Computed values

Crystal & Space group & Case & Theory & Remark & Result \\
\hline
the gas-phase reaction Ir(triaz)3 → Ir(triaz)2 + triaz & - & triaz: 1,3-diisopropyltriazenido & a collision-limit estimate on ωB97M(2)//PBE0-D3(BJ) & not checked against measurements & upper bound on log10(k∞/s⁻¹) at 200 °C -12.7; upper bound on log10(k∞/s⁻¹) at 300 °C -6.5; upper bound on log10(k∞/s⁻¹) at 400 °C -2.2 \\
bare Pt(111) & - & tricarbonyl(trimethylenemethane)ruthenium adsorbed on a full inhibitor layer of trimethoxy(propyl)silane (bound by Si(nPr)(OMe)3 → SiC6H15O3* + ½ H2; 1.8 per nm²), less one molecule per cell,, 1.67 nm² cell & rev-vdW-DF2//r2SCAN+rVV10 & not checked against measurements & adsorption energy for molecular (undissociated) adsorption, negative if favorable -3.14 eV \\
gadolinium-doped Hf$_{0.25}$Zr$_{0.75}$O$_2$, monoclinic P21/c polymorph, 12.5% cation-site substitution, 3.12% of O sites vacant as compensation & - & unstressed, disorder represented by a single Zr$_{21}$Hf$_7$Gd$_4$O$_{62}$ quasirandom cell & r2SCAN+rVV10 & not checked against measurements & B$_H$ 180 GPa; polycrystalline shear modulus in the Hill approximation 86 GPa \\
c-BN & - & nitrogen–boron divacancy ($\mathrm{V_{N}}$–$\mathrm{V_{B}}$), charge -1, spin 1/2, about Cs symmetry, nucleus: B with 4 N at 1.47 to 1.59 Å, 3.05 Å from the atom with the most spin, mean of 2 alike & r2SCAN on HSE06 geometries & in a test radical the isotropic part was over 25% off the all-electron value & a$_{iso}$(¹¹B) -4.90 MHz; b(¹¹B) (A∥ = a + 2b) 0.77 MHz \\
Os & P63/mmc & Hf on Os's site at the I2 stacking fault on (0001) & RPBE on r2SCAN geometries & not checked against measurements & segregation energy at the site closest to the fault plane (negative = bound) -0.638 eV \\
AlIr & Pm-3m & Al randomly substituted for Ir, 24% of Ir sites, equivalent to 11.8 per 100 total lattice sites & r2SCAN on PBEsol geometries & a cell changed shape, which a film might not allow & DOS at E$_F$ 0.27 states/(eV atom) \\
electron-impact fragmentation of YCl$_2$(NCO) gas into the positive ion YCl$_2$⁺ and the negative ion NCO⁻ & - & - & B2GP-PLYP-D3(BJ)//ωB97X-D3(BJ) & not checked against measurements & thermodynamic threshold energy at 0 K 8.41 eV \\
monoclinic HfO$_2$ & - & pair made of H at an interstitial site and a N atom occupying an O lattice site ($\mathrm{H_{i}}$–$\mathrm{N_{O}}$), charge 0, on the O site with 3 Hf at 2.04 to 2.14 Å, atom: Hf with 6 O at 2.07 to 2.21 Å, 1 N at 2.11 Å and 1 H at 2.37 Å, 2.1 Å from the defect & DFT (r2SCAN) & - & ground-state q$_{Bader}$(Hf) 2.61 e; change in Hf Bader charge relative to the perfect crystal -0.04 e \\
the gas-phase oxidative addition RhCp + HCl → RhHCpCl & - & - & r2SCAN-D4 on a saddle from the learned potential OrbMol-v2 & not checked against measurements; DFT didn't confirm this saddle & transition-state electronic energy relative to the separated reactants (triplet path, step 2 of 2) -99.1 kJ/mol \\
gas-phase dissociative electron attachment e⁻ + Ir(Me-amd)(CO)2 → Ir(CO)2⁻ + Me-amd & - & Me-amd: N,N'-dimethylacetamidinato & r2SCAN-D4//ωB97X-D3(BJ) & not checked against measurements & thermodynamic threshold energy at 0 K 2.09 eV \\
O-vacancy defect in a-InGaZnO$_4$ cooled at 270 K ps⁻¹ & - & sample #1, 168 atoms & HSE06 + transition-state theory with r2SCAN prefactors & a learned potential made the glass; not checked against measurements; the highest saddle's energy is only estimated; corrected for the glass's own relaxation & activation energy for defect diffusion (charge +2, 100–400 °C) 1.63 eV; log10 of the Arrhenius prefactor of the diffusivity in cm²/s for charge +2 between 100 and 400 °C -0.2 \\
Ta & Im-3m & step edge parallel to [1-10] between (110) terraces, no reconstruction, monolayer-high & LDA on rescaled PBEsol geometries & the same calculation in r2SCAN+rVV10 missed its lab check & ratio of this step's formation energy per unit length to that of the step along [001] 1.31; isolated-ledge energy per unit length extrapolated from vicinal surfaces with 4.9–14.8 Å wide terraces 200.1 meV/Å \\
the reaction Al(CH3)2F* → Al(CH3)F* + CH3* on W(110) & - & - & harmonic transition-state theory on r2SCAN+rVV10//rev-vdW-DF2 & the same calculation in rev-vdW-DF2 missed its lab check on barriers; no saddle, as the path falls straight to the products & log10 of the reverse reaction rate per site in s⁻¹ at unit coverages and 300 °C 8.3; log10 of the reaction probability per gas-surface collision at 300 °C 0.0 \\
reaction Mo((CH3)3CNH)((CH3)3CN)(NH3)* → Mo((CH3)3CN)2(NH3)* + H* on Mo/N-terminated β-Mo2N(001) & - & - & harmonic transition-state theory on RPBE//rev-vdW-DF2 & the program warned about an electronic state; the barrier may be too low, as DFT didn't follow the whole path & log10 k$_{fwd}$ (s⁻¹) at 200 °C 3.0; log10 k$_{fwd}$ (s⁻¹) at 300 °C 4.7; log10 k$_{fwd}$ (s⁻¹) at 400 °C 6.0; log10 of the reverse reaction rate per site in s⁻¹ at unit coverages and 300 °C 1.5 \\
adsorbed CoCl on Si-terminated CoSi$_2$(111) carrying 8.1 pre-adsorbed Cl per nm² & - & in-plane cell area 1.12 nm² & RPBE//rev-vdW-DF2 & the same calculation in rev-vdW-DF2 missed its lab check on clean surfaces; the layer rearranges into a higher form than its reference, and a lower one may exist & E$_{form}$ (ref. Co(s), HCl(g), H$_2$(g)) 2.22 eV; change in adsorption energy relative to the clean surface (positive = weaker binding) 3.16 eV \\
MoO$_2$Br$_2$ adspecies on the Si termination of Mo$_3$Si(110) & - & - & optB88-vdW//rev-vdW-DF2 & the same calculation in rev-vdW-DF2 missed its lab check on binding energies & harmonic Gibbs free energy of adsorption at 10 Pa and 200 °C -1.86 eV; harmonic Gibbs free energy of adsorption at 10 Pa and 300 °C -1.56 eV; harmonic Gibbs free energy of adsorption at 10 Pa and 400 °C -1.27 eV \\
beta-Si3N4 & P63/m & Mg on Si's site next to a vacancy of N, on the N site with 3 Si neighbours at a mean 1.73 Å, net spin 0 μB at charge +1 and 1 μB at charge 0 & hybrid DFT (HSE06) & one charge is never the lowest (negative U); such values missed their lab check & structural relaxation energy of the q = +1 state from the atomic positions of the q = 0 state 1.73 eV; Huang-Rhys parameter for charge state +1, from the relaxed geometry of charge state 0 55; effective vibrational energy ħΩ of the charge +1 state along the +1/0 configuration coordinate 28 meV; structural relaxation energy of the q = 0 state from the atomic positions of the q = +1 state 2.17 eV; Huang-Rhys parameter for charge state 0, from the relaxed geometry of charge state +1 54; effective vibrational energy ħΩ of the charge 0 state along the +1/0 configuration coordinate 38 meV \\
Si$_{42}$C$_{10}$O$_{64}$ model of amorphous silicon oxycarbide containing 9 at.% carbon and no hydrogen & - & reaction Si-O + H2O → Si-OH + H-O of one molecule with one Si-O bond, one bond chosen as representative, 1.63 Å long, coordination 3 O + 1 C at the attacked Si and 2 Si at the leaving O, angle at that O 139° & r2SCAN+rVV10 & the glass is a bond-switching model; other bonds change too; the highest of 3 saddles; rough, as the saddle's unstable mode wasn't resolved & change in zero-point energy from the isolated gas molecule and empty glass to the transition state 0.11 eV \\
decomposition of chemisorbed or physisorbed TiH(NH) to surface-bound Ti(NH) and H on N/Ti-terminated TiN(100) & - & - & harmonic transition-state theory on RPBE//rev-vdW-DF2 & - & log10 k$_{fwd}$ (s⁻¹) at 200 °C -2.4; log10 k$_{fwd}$ (s⁻¹) at 300 °C 0.4; log10 k$_{fwd}$ (s⁻¹) at 400 °C 2.4; log10 of the reverse reaction rate per site in s⁻¹ at unit coverages and 300 °C 9.7 \\
reaction HCl + Ge(OH)$_3$(OGe(OH)$_3$) → GeCl(OH)$_3$ + Ge(OH)$_4$ in aqueous solution & - & un-ionized molecules at 1 M in pure water, without explicit solvation & DLPNO-CCSD(T)/CBS//B3LYP-D4 plus ωB97M-V/SMD solvation & checked against only a few measurements & G(products) − G(reactants) at 25 °C -31.5 kJ/mol \\
chlorine substituting for oxygen in amorphous indium zinc oxide with In:Zn = 1:3 & - & at an O site with original bond lengths of 1.98, 2.03 and 2.04 Å (Zn–O) and 2.06 Å (In–O) & HSE06 (relaxed in HSE06) & a learned potential made the glass; not checked against measurements; one site in one model & energy change on filling the oxygen vacancy from ½Cl$_2$ (charge 0 before and +1 after, Fermi level at the conduction band edge, negative if favourable) -1.36 eV; energy change on filling the oxygen vacancy from ½Cl$_2$ (charge +2 before and +1 after, Fermi level at the conduction band edge, negative if favourable) -0.78 eV \\
gas-phase ion-pair formation e⁻ + ZnEt(SiMe3) → ZnEt⁻ + SiMe3⁺ + e⁻ & - & - & B2GP-PLYP-D3(BJ)//ωB97X-D3(BJ) & not checked against measurements & thermodynamic threshold energy at 0 K 8.23 eV \\
aqueous-phase Si–N bond cleavage by H2O in the silicon nitride model cluster SiF$_3$-NHSiH$_3$ & - & associative mechanism, in pure water, 3 extra water molecules treated explicitly & LC-ωPBE-D3(BJ)/SMD//B3LYP-D4 & this method missed its lab check; ωB97M-V's Si-N barriers are far below those from measured etch rates & effective activation Gibbs energy at 25 °C (maximum rise above the lowest preceding minimum, reactants included) 29.0 kJ/mol; decadic logarithm of the Eyring–Polanyi rate per bond in s⁻¹ at 25 °C in neat water 7.7 \\
alpha-ThSi2-type LaSi$_2$ & - & single-crystalline, specularity parameter p = 0, average over crystal orientations & PBEsol + a Boltzmann size-effect model & not checked against measurements; its bulk resistivity comes from a calculation that missed its lab check & line resistivity at 295 K (5 nm CD, aspect ratio 1) 44.0 μΩ cm; line resistivity at 295 K (10 nm CD, aspect ratio 1) 31.7 μΩ cm; line resistivity at 295 K (20 nm CD, aspect ratio 1) 25.6 μΩ cm; line resistivity at 295 K (50 nm CD, aspect ratio 1) 22.2 μΩ cm \\
borosilicate glass Si-O scission by H$_3$PO$_4$ (aqueous, cluster model SiF$_3$-OB(OH)$_2$) & - & microsolvated by 3 extra waters, 1 mol/L etchant, associative route & r2SCAN-D4/SMD//B3LYP-D4 & this method missed its lab check; the change with temperature is unreliable; rough, as its top isn't a saddle & lg(k/s⁻¹) per bond from Eyring theory at 80 °C and c(etchant) = 1 mol/L 7.7; lg(k/s⁻¹) per bond from Eyring theory at 160 °C and c(etchant) = 1 mol/L 6.7 \\
amorphous TiO$_2$ surface with an OH density of 4.1 nm⁻² & - & reaction O-H* + MoO2Cl2 → O-MoO2Cl* + HCl at a full inhibitor layer of trimethoxy(propyl)silane (bound by Si(nPr)(OMe)3 + H* → SiC5H13O2* + CH4O; 2.0 per nm²), A = 1.46 nm² per cell & optB88-vdW//r2SCAN+rVV10 & not checked against measurements; one patch of a glass that a learned potential made & reaction energy from the separated reactants to the separated products -0.38 eV \\
unsupported 8-cation-layer (110) slab cleaved from ferroelectric o-Hf$_{0.5}$Zr$_{0.5}$O$_2$ (Pca21) & - & polarization along c, alternating Hf and Zr planes, 3 O per 37 Å² cell on each surface replaced by 2 F each & r2SCAN+rVV10 & not checked against measurements; it may have no barrier to the lower form; only metastable & mean bond length of surface oxygen with 3 cation neighbours 2.06 Å; average q$_{Bader}$ of surface O bound to 3 cations -1.29 e \\
amorphous ternary oxide containing gallium and zinc in a mole ratio of 1 to 2 & - & H atom (neighbours Zn at 1.62 Å (which has 4 O), Zn at 1.69 Å (3 O); nearest O at 2.20 and 2.65 Å) at interstitial H (charge 0; as H on metal; nearest metals Zn at 1.6 Å, Zn at 1.7 Å, Ga at 2.6 Å, Zn at 2.7 Å and Zn at 2.9 Å) & HSE06 on r2SCAN geometries & a learned potential made the glass; the structure isn't a minimum in HSE06; this form is never the stable one in HSE06 & s-like net spin within the atom's PAW radius 0.111 electrons \\
In & I4/mmm & (100) top surface, current in that plane and perpendicular to [010], single crystal with fully diffuse surfaces & r2SCAN + a Boltzmann size-effect model & not checked against measurements & line resistivity at 295 K (5 nm CD, aspect ratio 1) 22.6 μΩ cm; line resistivity at 295 K (10 nm CD, aspect ratio 1) 16.5 μΩ cm; line resistivity at 295 K (20 nm CD, aspect ratio 1) 13.2 μΩ cm \\
AlAs & - & pair made of H at an interstitial site and a vacancy on the As sublattice ($\mathrm{H_{i}}$–$\mathrm{V_{As}}$), most stable configuration of each charge state & hybrid DFT (HSE06) & not checked against measurements & lowest principal elastic dipole moment at charge 0 (positive sign: defect expands the lattice) -13.4 eV; second-largest principal component of the elastic dipole tensor for charge state 0 (positive if the defect expands the lattice) -11.4 eV; P$_1$ in the 0 charge state (elastic dipole principal values ordered P$_1$ ≥ P$_2$ ≥ P$_3$, positive for dilatation of the crystal) -0.1 eV \\
otherwise chlorine-covered germanium (001)-(2×1) surface & - & reaction SiH2(g) → SiH2* (addition to dangling bonds; the Si atom bridges the two sites) at the two atoms of one dimer (bare Ge and bare Ge), A = 2.56 nm² per surface cell & HSE06-D3(BJ)//r2SCAN+rVV10 with a ωB97M-V cluster correction & not checked against measurements; a structure isn't fully relaxed & E(product) − E(separated reactants) -3.03 eV \\
aqueous reaction SiF$_3$-NH$_2$ + OH⁻ (Si–N scission, SiN_x cluster model) & - & microsolvated by 3 extra waters, 1 mol/L etchant, associative route & ωB97M-V/C-PCM//B3LYP-D4 & this method missed its lab check; the change with temperature is unreliable; ωB97M-V's Si-N barriers are far below those from measured etch rates & lg(k/s⁻¹) per bond from Eyring theory at 80 °C and c(etchant) = 1 mol/L 6.1 \\